Calculated properties

Compound & Symmetry & System & Method & Remark & Result & experiment \\
\hline
Pd$_{10}$CdGaAs$_2$ & Pmmm, #47 & -1% biaxial strain in the (100) plane & PET-OMAD-S (machine-learned potential) & - & V/N 15.4 Å3/atom & - \\
CS$_2$ & P4$_2$/mnm, #136 & - & r2SCAN+D3(BJ) & - & formation energy per atom 0.21 eV per atom & - \\
InSnBi & Pnma & +0.5% biaxial strain in the (010) plane & DFT (r2SCAN) & - & density of states within about 0.4 eV of the Fermi energy 0.516 states/eV per atom & - \\
PbZrSn$_2$O$_7$ & P2$_1$/m, #11 & - & DFT (r2SCAN) & - & V/N 14.4 Å3/atom & - \\
WRu$_6$Al$_5$ & Cmmm, #65 & - & HSEsol & - & computed band gap 0.00 eV & - \\
Pb$_2$CdSn$_2$S$_5$ & R$\bar{3}$m, #166 & +0.5% biaxial strain in the (0001) plane & PET-OMat-S (machine-learned potential) & - & energy relative to the unstrained structure 0.282 meV atom⁻¹; average of the two in-plane principal stresses (tension taken as positive) 0.361 GPa & - \\
CaMgSc$_8$Cd$_2$Zn$_4$ & P2/m, #10 & - & DFT (r2SCAN) & - & V/N 21.3 Å3/atom & - \\
high-temperature tetragonal La$_2$NiO$_4$ & - & - & DFT (r2SCAN) & not the ground state & magnetic moment per atom 0.28 μB/atom & - \\
Ta8Co3NiAl12 & R-3m & at 7.5 GPa & DFT (r2SCAN) & - & lattice parameter along the a axis 10.00 Å; c lattice constant 11.65 Å; D$_{calc}$ 9.906 g cm⁻³; average nearest-neighbor distance 2.557 Å; minimum distance from Al to its nearest neighbors 2.411 Å; d$_{max}$ from Al to its first coordination shell 2.889 Å & - \\
Ga$_4$AlAs$_2$Sb$_3$ & Imm2, #44 & -1% biaxial strain in the (100) plane & DFT (r2SCAN) & - & V/N 26.0 Å3/atom & - \\
RuCo$_4$Ni$_5$ & P3m1, #156 & - & DFT (LDA) & - & density of states within about 0.2 eV of the Fermi energy 1.338 states/eV per atom; spin polarization near E$_F$ -55.37 %; maximum local spin moment 1.633 Bohr magnetons & - \\
PbGe10C3 & Imm2 & - & DFT (r2SCAN) & doubtful & density of states within about 0.4 eV of the Fermi energy 0.227 states/eV per atom & - \\
V$_4$CoNi$_3$Si$_4$ & Pmm2, #25 & at 8 GPa & HISS & - & computed band gap 0.00 eV & - \\
HfS & P6$_3$/mmc, #194 & - & hybrid DFT (HSE06) & - & density of states within about 0.2 eV of the Fermi energy 0.276 states/eV per atom; Fermi-surface average of v$_F$ 5.132 10⁵ m/s; Voigt–Reuss–Hill shear modulus 112.8 GPa; E$_{VRH}$ 274.2 GPa; single-crystal elastic constant C11 263.4 GPa; single-crystal elastic constant C12 111.6 GPa & - \\
α-Mg$_2$P$_2$O$_7$ & - & - & r2SCAN+D3(BJ)-ATM & - & average high-frequency dielectric constant 2.593; long-wavelength index of refraction (isotropic average) 1.610 & refractive index = 1.604 (monoclinic, at 589 nm) \\
BaTiS4 & C2/c & +2% biaxial strain in the (100) plane & DFT-PBEsol & - & electron band mass 2.59 m_0 & - \\
CuGeO$_3$ & P2$_1$/c, #14 & +1.5% biaxial strain in the (001) plane & DFT (r2SCAN) & - & lattice parameter along the a axis 4.947 Å; length of lattice vector b 6.834 Å; c lattice constant 6.226 Å; D$_{calc}$ 5.828 g cm⁻³; average nearest-neighbor distance 1.839 Å; minimum distance from O to its nearest neighbors 1.791 Å & unstrained CuGeO3 (Pmma): density = 5.11 g/cm³ \\
Pb2Hg2SSe3 & R3m & - & DFT (r2SCAN) & - & harmonic average of the effective mass of holes over crystal directions 0.584 m_0 & - \\
V$_3$WP$_4$O$_{20}$ & P2, #3 & - & DFT (r2SCAN) & - & magnetic moment per atom 0.04 μB/atom & - \\
Y₄SiPTe₂ & #74 & - & hybrid DFT (HSE06) & - & density of states within about 0.4 eV of the Fermi energy 0.229 states/eV per atom & - \\
Cu3Au-type Pt$_3$Ge & - & - & HISS & - & V/N 14.9 Å3/atom & - \\
TiIrCoCu & Pmmm, #47 & - & mBEEF & - & density of states within about 0.2 eV of the Fermi energy 0.394 states/eV per atom; Fermi-surface average of v$_F$ 4.312 10⁵ m/s; spin polarization near E$_F$ -39.46 %; maximum local spin moment 1.405 Bohr magnetons & - \\
Sn3SeTe2 & P-3m1 & on the lattice of Ge3SeTe2 & rev-vdW-DF2 & - & Poisson's ratio (Voigt–Reuss–Hill average) 0.338 & - \\
MgHfNi4 & F-43m & -3.6% biaxial strain in the (001) plane & optB86b-vdW & - & V/N 12.6 Å3/atom & - \\